Simulation summary

At the PBEsol level, the (001) facet of NpS [Fm-3m] (10.8 Å slab) shows a work function Φ of 2.94 eV.